Calculated properties

According to DFT (r2SCAN), Cu2Mg2Ca3As4 in P-3m1 has a root mean square atomic displacement (As, ∥ c, 298 K) of 0.095 Å and a root mean square atomic displacement (As, ⊥ c, 298 K) of 0.081 Å.

According to hybrid DFT (HSE06), YSeF in Cmcm has an optical dielectric constant of 4.52, an optical index n of 2.13, a birefringence Δn of 0.530, a reflectance R (hν < E_g) of 0.130 and an electronic polarizability α_e of 8.47 Å³ per formula unit.

At the DFT (r2SCAN) level, Al3GaN4 in P-43m shows a first moment of the normalized gallium partial phonon density of states of 245 cm-1, a first moment of the normalized aluminum partial phonon density of states of 437 cm-1 and a first moment of the normalized nitrogen partial phonon density of states of 619 cm-1.

At the DFT (r2SCAN) level, AuAg3O2 in R-3m shows a F_vib including zero-point energy at 50 K of 38 meV per atom, a F_vib including zero-point energy at 100 K of 30 meV per atom, a F_vib including zero-point energy at 200 K of 2 meV per atom, a F_vib including zero-point energy at 298 K of -35 meV per atom, a F_vib including zero-point energy at 600 K of -189 meV per atom and a F_vib including zero-point energy at 1000 K of -450 meV per atom.

According to DFT (r2SCAN), B2 ScCu in Pm-3m has an ω_p of 5.5 eV, an rms Fermi velocity √⟨v_F²⟩ of 0.57 ×10⁶ m/s, a N(E_F) for both spins of 0.62 per eV per atom, an EPC constant λ of 0.49, an electron–phonon transport coupling constant λ_tr of 0.63 and a phonon energy ħω where cumulative λ_tr(ω) reaches λ_tr/2 of 8.6 meV.

At the r2SCAN with spin–orbit coupling level, Ba4SbPO in I4mm (remark: The undoped crystal's own electrons and holes change the coefficient by 10 μV/K or more up to 10¹⁸ per cm³ at 900 K, and the second set's often at heavier doping and lower temperature too. Those values hang on the gap, and on giving electrons and holes the same relaxation time. r2SCAN usually makes a gap too narrow. HSE06 gives these bands a gap of 1.07 eV) shows a n_i(600 K) of 7.1e+15 per cm³ and a n_i(900 K) of 2.4e+17 per cm³.

According to DFT (r2SCAN), NaTbGeO4 in Pnma has an electron polaron coupling constant α of 2.07, an electron-polaron binding energy E_b of 132 meV, an electron polaron effective mass of 0.66 m_e, a hole Fröhlich coupling constant of 6.27 and a mean energy of the longitudinal polar phonons of 62 meV.

At the DFT (r2SCAN) level, Ca2SiF8 in C2/m (300 K) shows an a-axis lattice thermal conductivity of a single 100 nm grain of 3.1 W m-1 K-1, a κ_L ∥ b (within one 100 nm grain) of 2.9 W m-1 K-1 and a single-grain lattice thermal conductivity κ_l (c axis, 100 nm grain) of 4.4 W m-1 K-1.

According to r2SCAN+rVV10, Sn2Cd2Sb3P in C2 (600 K) has a third-order force as a percentage of the second-order force for classical thermal displacements of 27, a Γ_4ph as a percentage of Γ_total for heat-carrying phonons of 25 and a 100 × κ_C/(κ_P + κ_C) of 5.

According to r2SCAN+rVV10 and HSE06, CsGdS2 in R-3m has a max. polar LO freq. of 287 cm-1.

At the r2SCAN+U and HSE06 level, CoTi2O5 in C2/c shows an ε_s of 29.

At the r2SCAN with spin–orbit coupling level, holes in the valence band of Ca4N2S in Cmcm shows a thermoelectric power at 300 K and a carrier density of 1e+18 cm⁻³ of 593 μV/K, a thermoelectric power at 300 K and a carrier density of 1e+19 cm⁻³ of 396 μV/K, a thermoelectric power at 300 K and a carrier density of 1e+20 cm⁻³ of 207 μV/K and a thermoelectric power at 300 K and a carrier density of 1e+21 cm⁻³ of 65 μV/K.

According to DFT (r2SCAN), Ba3GeO5 in R3m (remark: has imaginary modes) has an optical dielectric constant of 3.40, an optical index n of 1.84, a birefringence Δn of 0.006, a reflectance R (hν < E_g) of 0.088, an electronic polarizability α_e of 18.4 Å³ per formula unit and a max. polar LO freq. of 748 cm-1. Measurements on Ba3GeO5 (tetragonal) find a refractive index of 1.9 (at 589 nm, least principal value).

According to DFT (r2SCAN), ZrLiSe2 in P-3m1 has a closest Li–Se contact distance of 2.73 Å and a closest Zr–Se contact distance of 2.73 Å.

According to r2SCAN with spin–orbit coupling, holes in La11Y5O24 in C2 has a highest power factor normalised by the relaxation time at 300 K of 3.7 ×10¹⁰ W/(m K² s), a highest power factor normalised by the relaxation time at 600 K of 5.5 ×10¹⁰ W/(m K² s) and a highest power factor normalised by the relaxation time at 900 K of 6.5 ×10¹⁰ W/(m K² s).

At the DFT (r2SCAN) level, NaIO2F2 in Cmcm shows a closest I–O contact distance of 1.78 Å, a closest I–F contact distance of 2.04 Å and a closest Na–O contact distance of 2.31 Å.